Computed values

compound, system, method, remark, isotropic hyperfine parameter a for ²⁷Al [MHz], ²⁷Al dipolar hyperfine coupling b (A∥ = a_iso + 2b) [MHz]
2H-AlN, "mercury-for-aluminum substitution, charge +1, spin 1, about Cs symmetry, nucleus: Al with 4 N at 1.88 to 1.90 Å, 1.9 Å from the atom with the most spin, mean of 2 alike", r²SCAN on HSE06 geometries, the isotropic part lacks core polarization, -9.27, 0.29